Simulation summary

## GaN, Li_Ga-As_N associate, charge +1, spin 1/2, about C1 symmetry, nucleus: N with 1 Li at 1.89 Å and 3 Ga at 1.90 to 1.93 Å, 2.75 Å from the atom with the most spin
DD-PBE0 on HSE06 geometries results
remark: a lower, rearranged state exists
isotropic part of the nitrogen-14 hyperfine tensor: 24.0 MHz
nitrogen-14 anisotropic hyperfine parameter (A∥ − a)/2: 8.07 MHz
CQ(¹⁴N): -1.14 MHz
Voronoi spin population of the atom: 0.160 electrons

## AlN, Zn_Al-Ga_Al associate, charge 0, spin 1/2, about Cs symmetry, nucleus: N with 2 Al at 1.85 Å, 1 Ga at 1.95 Å and 1 Zn at 1.96 Å, 3.23 Å from the atom with the most spin
r²SCAN on HSE06 geometries results
remark: in a test radical the isotropic part was over 25% off the all-electron value
isotropic part of the nitrogen-14 hyperfine tensor: 5.49 MHz
nitrogen-14 anisotropic hyperfine parameter (A∥ − a)/2: 4.42 MHz

## β-Si3N4 [P63/m], Mg on Si's site next to Ti on Si's site, charge -1, spin 1/2, about C1 symmetry, nucleus: N with 3 Si at 1.74 to 1.76 Å, 2.86 Å from the atom with the most spin
PBEsol on HSE06 geometries results
isotropic part of the nitrogen-14 hyperfine tensor: 3.72 MHz
nitrogen-14 anisotropic hyperfine parameter (A∥ − a)/2: 4.91 MHz
CQ(¹⁴N): -1.37 MHz
Voronoi spin population of the atom: 0.093 electrons

## h-BN, V_B, at the measured lattice, charge 0, spin 1/2, about C2v symmetry, nucleus: N with 2 B at 1.40 to 1.41 Å, with the most spin, mean of 2 alike
DD-PBE0 on HSE06 geometries results
remark: may be spin-contaminated
isotropic part of the nitrogen-14 hyperfine tensor: 71.1 MHz
nitrogen-14 anisotropic hyperfine parameter (A∥ − a)/2: 39.3 MHz
CQ(¹⁴N): 4.85 MHz
Voronoi spin population of the atom: 0.812 electrons